Simulation summary

r2SCAN run on intermetallic BaSn4 (space group I4/mmm) finished: plasma frequency = 5.68 eV, rms Fermi velocity = 9.73 ×10⁵ m/s, resistivity times mean free path = 15.6 ×10⁻¹⁶ Ω m², lowest plasma frequency = 1.81 eV, highest plasma frequency = 6.83 eV, resistivity times mean free path along best axis = 11.0 ×10⁻¹⁶ Ω m²
r2SCAN run on intermetallic Gd2Co2Hg (space group Cmmm) finished: plasma frequency = 3.99 eV, rms Fermi velocity = 4.25 ×10⁵ m/s, resistivity times mean free path = 15.4 ×10⁻¹⁶ Ω m², lowest plasma frequency = 3.44 eV, highest plasma frequency = 4.55 eV, resistivity times mean free path along best axis = 12.3 ×10⁻¹⁶ Ω m²
r2SCAN run on strontium nickel rhodium silicide (SrNiRhSi2) (space group I-4m2) finished: plasma frequency = 4.56 eV, rms Fermi velocity = 4.43 ×10⁵ m/s, resistivity times mean free path = 12.0 ×10⁻¹⁶ Ω m², lowest plasma frequency = 4.44 eV, highest plasma frequency = 4.62 eV, resistivity times mean free path along best axis = 10.8 ×10⁻¹⁶ Ω m²
r2SCAN run on scandium iridium silicide (ScIr3Si7) (space group R-3c) finished: plasma frequency = 0.72 eV, rms Fermi velocity = 2.81 ×10⁵ m/s, resistivity times mean free path = 288 ×10⁻¹⁶ Ω m², lowest plasma frequency = 0.66 eV, highest plasma frequency = 0.75 eV, resistivity times mean free path along best axis = 260 ×10⁻¹⁶ Ω m²
r2SCAN run on SrRuSn4 (space group I4/mcm) finished: plasma frequency = 2.17 eV, rms Fermi velocity = 3.87 ×10⁵ m/s, resistivity times mean free path = 45.1 ×10⁻¹⁶ Ω m², lowest plasma frequency = 1.73 eV, highest plasma frequency = 2.85 eV, resistivity times mean free path along best axis = 26.3 ×10⁻¹⁶ Ω m²
r2SCAN run on yttrium cobalt nickel boride (Y2Co2NiB6) (space group Cmmm) finished: plasma frequency = 3.24 eV, rms Fermi velocity = 3.55 ×10⁵ m/s, resistivity times mean free path = 17.6 ×10⁻¹⁶ Ω m², lowest plasma frequency = 2.82 eV, highest plasma frequency = 3.64 eV, resistivity times mean free path along best axis = 13.7 ×10⁻¹⁶ Ω m²
r2SCAN run on intermetallic La3Mg4Ga4 (space group Immm) finished: plasma frequency = 2.39 eV, rms Fermi velocity = 4.09 ×10⁵ m/s, resistivity times mean free path = 38.0 ×10⁻¹⁶ Ω m², lowest plasma frequency = 1.50 eV, highest plasma frequency = 3.01 eV, resistivity times mean free path along best axis = 25.0 ×10⁻¹⁶ Ω m²
r2SCAN run on intermetallic MoRh2Pt (space group Amm2) finished: plasma frequency = 3.39 eV, rms Fermi velocity = 2.73 ×10⁵ m/s, resistivity times mean free path = 13.2 ×10⁻¹⁶ Ω m², lowest plasma frequency = 3.08 eV, highest plasma frequency = 3.59 eV, resistivity times mean free path along best axis = 12.1 ×10⁻¹⁶ Ω m²
r2SCAN run on strontium gold aluminum germanide (Sr2Au3Al4Ge) (space group P-4m2) finished: plasma frequency = 4.77 eV, rms Fermi velocity = 6.66 ×10⁵ m/s, resistivity times mean free path = 15.0 ×10⁻¹⁶ Ω m², lowest plasma frequency = 2.91 eV, highest plasma frequency = 5.46 eV, resistivity times mean free path along best axis = 11.6 ×10⁻¹⁶ Ω m²
r2SCAN run on dysprosium platinum arsenide (DyPtAs) (space group P6_3/mmc) finished: plasma frequency = 2.99 eV, rms Fermi velocity = 5.57 ×10⁵ m/s, resistivity times mean free path = 32.5 ×10⁻¹⁶ Ω m², lowest plasma frequency = 2.68 eV, highest plasma frequency = 3.52 eV, resistivity times mean free path along best axis = 20.7 ×10⁻¹⁶ Ω m²
r2SCAN run on intermetallic CeY3Ru3 (space group R3m) finished: plasma frequency = 2.95 eV, rms Fermi velocity = 3.74 ×10⁵ m/s, resistivity times mean free path = 22.6 ×10⁻¹⁶ Ω m², lowest plasma frequency = 2.94 eV, highest plasma frequency = 2.96 eV, resistivity times mean free path along best axis = 22.3 ×10⁻¹⁶ Ω m²
r2SCAN run on La2Ir3AuSn4 (space group P-4m2) finished: plasma frequency = 3.91 eV, rms Fermi velocity = 4.89 ×10⁵ m/s, resistivity times mean free path = 16.5 ×10⁻¹⁶ Ω m², lowest plasma frequency = 1.96 eV, highest plasma frequency = 4.58 eV, resistivity times mean free path along best axis = 12.0 ×10⁻¹⁶ Ω m²
r²SCAN+rVV10 run on silver gold tin telluride (AgAuSn2Te4) (space group P2/m) finished: plasma frequency = 4.82 eV, rms Fermi velocity = 8.44 ×10⁵ m/s, resistivity times mean free path = 19.8 ×10⁻¹⁶ Ω m², lowest plasma frequency = 4.69 eV, highest plasma frequency = 4.96 eV, resistivity times mean free path along best axis = 18.9 ×10⁻¹⁶ Ω m²
r2SCAN run on intermetallic BaPdCuAl5 (space group Imm2) finished: plasma frequency = 4.92 eV, rms Fermi velocity = 7.92 ×10⁵ m/s, resistivity times mean free path = 17.2 ×10⁻¹⁶ Ω m², lowest plasma frequency = 4.28 eV, highest plasma frequency = 5.81 eV, resistivity times mean free path along best axis = 12.6 ×10⁻¹⁶ Ω m²
r2SCAN run on vanadium chromium carbide (VCrC) (space group P2_1/c) finished: plasma frequency = 1.70 eV, rms Fermi velocity = 1.64 ×10⁵ m/s, resistivity times mean free path = 30.0 ×10⁻¹⁶ Ω m², lowest plasma frequency = 1.60 eV, highest plasma frequency = 1.81 eV, resistivity times mean free path along best axis = 26.9 ×10⁻¹⁶ Ω m²
r2SCAN run on strontium copper iron oxide (Sr3Cu2FeO9) (space group P-3m1) finished: plasma frequency = 1.30 eV, rms Fermi velocity = 1.34 ×10⁵ m/s, resistivity times mean free path = 41.2 ×10⁻¹⁶ Ω m², lowest plasma frequency = 0.71 eV, highest plasma frequency = 1.52 eV, resistivity times mean free path along best axis = 30.3 ×10⁻¹⁶ Ω m²